DFT results

1. gas-phase abstraction Ni(Me-amd)2 + H → Ni(CH3NC(CH2)NCH3)(Me-amd) + H2, Me-amd: N,N'-dimethylacetamidinate: ωB97X-D3(BJ) Hirshfeld charge on the Ni in the first product 0.21 e, H-H distance (new bond in the second product) 0.76 Å, H-H Mayer bond order (new bond in the second product) 1.00